compound	case	functional	remark	result
oxygen vacancy near the a-Al$_{2}$O$_{3}$/a-InGaZnO$_{4}$ interface	at a depth of 5.1 Å in amorphous InGaZnO$_{4}$ from interface 2, with 2 In and 2 Zn nearest neighbors	r2SCAN	one site in one model; a metastable level in HSE06; the glass itself may hold the carrier; not converged with the cell's size; the same calculation in HSE06 missed its lab check	transition level above valence band of amorphous InGaZnO4 (+1/0) 1.14 eV
IrF$_{6}$ + CH$_{3}$OH → Ir(CH$_{3}$O)F$_{5}$ + HF (gas-phase protonolysis)	-	ωB97M-V//ωB97X-D3(BJ)	this method missed its lab check on transition metals' reaction enthalpies; strong spin-orbit coupling is left out	reaction enthalpy at 298 K -63.2 kJ/mol; Gibbs energy of reaction at 100 °C and 1 bar -63.5 kJ/mol; Gibbs energy of reaction at 200 °C and 1 bar -63.6 kJ/mol; Gibbs energy of reaction at 300 °C and 1 bar -63.8 kJ/mol; Gibbs energy of reaction at 400 °C and 1 bar -64.1 kJ/mol
amorphous indium gallium zinc oxide with an atomic ratio of In:Ga:Zn = 2:1:2	O atom (bonded to 3 In and 1 Zn at 2.10 to 2.28 Å), pristine structure from quench run 4	HSE06 on r²SCAN geometries	such values missed their lab check; a learned potential made the glass	quadrupole coupling C_Q of ¹⁷O 3.90 MHz
bare W(110) slab	reaction C2H5O* → C2H5* + O* at a full inhibitor layer of ethanol (bound by EtOH → C2H5O* + ½ H2; 6.7 per nm²), surface cell area 1.48 nm²	transition-state theory on rev-vdW-DF2//r²SCAN+rVV10	r2SCAN+rVV10 missed its lab check on layers' densities and losses; a lower path may exist; the products may lie far above their lowest places	log10 of the reverse rate constant in s⁻¹ (250 °C) -4.8